{"compound": "Nb15Ru", "space_group": "Pm-3m", "system": "99Ru Mössbauer spectrum", "method": "r2SCAN", "Ru isomer shift relative to Ru metal [mm/s]": 0.04, "Ru quadrupole coupling constant [mm/s]": 0.00}
{"compound": "Ni4GaAl3", "space_group": "P4/mmm, #123", "method": "r2SCAN", "interband ε2 averaged over 800–2500 nm": 3.2}
{"compound": "ZrCr2", "space_group": "I41/amd, #141", "method": "r2SCAN", "optical reflectivity R at 450 nm [%]": 52, "optical reflectivity R at 550 nm [%]": 56, "optical reflectivity R at 633 nm [%]": 57, "optical reflectivity R at 650 nm [%]": 56}
{"compound": "YPd4Sn6", "space_group": "I-42m, #121", "method": "r2SCAN", "interband ε2 averaged over 800–2500 nm": 37}
{"compound": "La2Ir2In3", "space_group": "C2/m, #12", "method": "r2SCAN", "formation energy per atom [eV per atom]": -0.68}
{"compound": "CsDyVBr6", "space_group": "P312, #149", "method": "r²SCAN+U+rVV10", "remark": "4f levels left out", "energy above hull (E_hull) [meV atom⁻¹]": 53, "density [g/cm3]": 4.01, "total magnetic moment μ_tot excluding 4f electrons [μB per formula unit]": 3}
{"compound": "Na2PdCl6", "space_group": "P21/c, #14", "method": "r2SCAN", "minimum Pd–Cl interatomic distance [Å]": 2.33, "minimum Na–Cl interatomic distance [Å]": 2.82}
{"compound": "Ca3Zn2Al4", "space_group": "C2/m, #12", "method": "r2SCAN", "maximum ρλ over the transport axes [×10⁻¹⁶ Ω m²]": 37.1}
{"compound": "Zr3Co2Si7", "space_group": "P2/m, #10", "method": "r2SCAN", "Zr 4d orbital occupancy per atom": 3.3, "occupied Zr 4d band center relative to the Fermi level [eV]": -3.17, "Co 3d orbital occupancy per atom": 8.1, "occupied Co 3d band center relative to the Fermi level [eV]": -2.78, "Si 3p orbital occupancy per atom": 2.8, "occupied Si 3p band center relative to the Fermi level [eV]": -4.63}
{"compound": "LaPd2P2", "space_group": "I4/mmm, #139", "method": "r2SCAN", "cell volume per atom [Å³ per atom]": 17.6}
{"compound": "InGa2Sb3", "space_group": "Cc", "method": "r²SCAN+rVV10", "K/μ": 1.75, "longitudinal acoustic velocity [km/s]": 4.04, "shear wave velocity [km/s]": 2.30, "mean sound velocity vm [km/s]": 2.56, "Debye temperature [K]": 244, "amorphous limit of the lattice thermal conductivity [W m-1 K-1]": 0.49}
{"compound": "C13H16N4O5", "space_group": "Cc, #9", "method": "r²SCAN+rVV10", "C 2p orbital occupancy per atom": 2.6, "mean energy of the filled carbon 2p states measured from the valence band edge [eV]": -5.58, "H 1s orbital occupancy per atom": 0.6, "mean energy of the filled hydrogen 1s states measured from the valence band edge [eV]": -6.50, "O 2p orbital occupancy per atom": 4.7, "mean energy of the filled oxygen 2p states measured from the valence band edge [eV]": -4.49}
{"compound": "CsThSe2F", "space_group": "P21/m, #11", "method": "r²SCAN+rVV10 shifted to the HSE06 gap", "static index of refraction (electronic only)": 2.09, "electronic part of the relative permittivity (εel)": 4.35, "real refractive index (589 nm)": 2.19, "long-wavelength refractive-index anisotropy": 0.282, "Δn at 589 nm": 0.353, "Abbe value": 13}
{"compound": "Ba4Ag5Au2", "space_group": "P2/m, #10", "method": "r2SCAN", "imaginary part of the dielectric constant due to interband transitions at 3 eV": 5.5, "imaginary part of the dielectric constant due to interband transitions at 5 eV": 4.0}
{"compound": "Ti3Co2", "space_group": "P4/mmm, #123", "method": "r²SCAN+SOC", "spin part of the magnetisation [T]": 0.27}
{"compound": "(NH4)2CrF5", "space_group": "Pnma, #62", "method": "r²SCAN+U+rVV10", "cell volume per atom [Å³ per atom]": 7.9}
{"compound": "Rb3BaMg2Cl9", "space_group": "P-3m1, #164", "method": "HSE06", "computed E_gap [eV]": 5.96}
{"compound": "CuRh3O6", "space_group": "Cmmm, #65", "method": "r²SCAN+U", "cell volume per atom [Å³ per atom]": 10.9}
{"compound": "BaPtPb3", "space_group": "I4mm, #107", "method": "r2SCAN", "N(EF) including spin-orbit coupling [per eV per atom]": 0.30}
{"compound": "SrRhAl6", "space_group": "P4/mmm, #123", "method": "r2SCAN", "ωp [eV]": 5.14, "Fermi-surface rms average of vF [×10⁵ m/s]": 7.73, "figure of merit ρ0λ [×10⁻¹⁶ Ω m²]": 15.2, "minimum plasma energy ħω_p [eV]": 3.93, "plasma frequency along the direction where it is highest [eV]": 5.64, "product of bulk resistivity and mean free path (ρ0λ) along the optimal axis [×10⁻¹⁶ Ω m²]": 12.6}
{"compound": "Sr2ScAlSe5", "space_group": "Cmc21, #36", "method": "HSE06", "computed E_gap [eV]": 2.41}
{"compound": "CrPd14Sn", "space_group": "P4/mmm, #123", "method": "r2SCAN", "principal component of the electric field gradient at the chromium site [×10²¹ V/m²]": 1.11, "(Vxx − Vyy)/Vzz at the Cr site": 0.00, "absolute value of the nuclear quadrupole coupling constant of chromium [MHz]": 4.01, "highest nuclear quadrupole resonance frequency of chromium [MHz]": 2.01, "principal component of the electric field gradient at the tin site [×10²¹ V/m²]": -1.86, "(Vxx − Vyy)/Vzz at the Sn site": 0.00}
{"compound": "Ba2NiP2", "space_group": "C2/m, #12", "method": "r²SCAN+rVV10", "maximum ρλ over the transport axes [×10⁻¹⁶ Ω m²]": 110}
{"compound": "BaPt3In4", "space_group": "R-3m, #166", "method": "r2SCAN", "width of the hyperbolic frequency range [eV]": 0.00, "interband ε2 averaged over 800–2500 nm": 36}
{"compound": "Co(BC4N4)2·2H2O", "space_group": "C2", "method": "r²SCAN+rVV10", "O 2p orbital occupancy per atom": 5.1, "mean energy of the filled oxygen 2p states measured from the valence band edge [eV]": -4.87, "N 2p orbital occupancy per atom": 3.5, "mean energy of the filled nitrogen 2p states measured from the valence band edge [eV]": -4.18, "H 1s orbital occupancy per atom": 0.4, "mean energy of the filled hydrogen 1s states measured from the valence band edge [eV]": -8.13}
{"compound": "AuAt", "space_group": "C2/m, #12", "method": "r²SCAN+rVV10 shifted to the HSE06 gap", "computed excess of the optical onset over the energy gap [eV]": 0.58, "direct-transition absorption onset at α = 10 × 10⁴ cm⁻¹ [eV]": 2.53, "optical absorption coefficient for vertical transitions at a wavelength of 589 nm [per μm]": 3.7, "ideal solar cell efficiency η (thickness L = 0.5 μm, direct absorption) [%]": 17.3}
{"compound": "Ag4Au4Ge", "space_group": "I4/mmm, #139", "method": "r2SCAN", "interband ε2 averaged over 800–2500 nm": 48}
{"compound": "CaMgCu", "space_group": "P21/c, #14", "method": "r2SCAN", "optical dielectric constant (real part, 633 nm)": -16, "dielectric loss factor ε″ at 633 nm wavelength": 8.6}
{"compound": "Sr2Au3Zn5", "space_group": "Ibam, #72", "method": "r2SCAN", "principal component of the electric field gradient at the strontium site [×10²¹ V/m²]": 2.22, "(Vxx − Vyy)/Vzz at the Sr site": 0.46, "absolute value of the nuclear quadrupole coupling constant of strontium [MHz]": 16.4, "highest nuclear quadrupole resonance frequency of strontium [MHz]": 2.68}
{"compound": "CsAgTeS3", "space_group": "P21/c, #14", "method": "r²SCAN+rVV10", "energy above hull (E_hull) [meV atom⁻¹]": 0.0, "cohesive energy [eV per atom]": 3.15, "density [g/cm3]": 4.43, "ΔEf with SOC [eV per atom]": -0.527}
{"compound": "Nb2Fe3Ni", "space_group": "R-3m, #166", "method": "r2SCAN", "shear modulus [GPa]": 80.0, "elastic modulus [GPa]": 209, "Poisson ratio": 0.31, "density [g/cm3]": 8.58, "bulk modulus B [GPa]": 179, "universal elastic anisotropy (AU)": 0.39}
{"compound": "K3YAc2O6", "space_group": "C2/m", "method": "r²SCAN+SOC", "VB spin splitting [meV]": 0.00, "valence-band spin-splitting coefficient α [eV Å]": 0.00, "conduction-electron spin splitting [meV]": 0.00, "spin-splitting strength α in the conduction band [eV Å]": 0.00}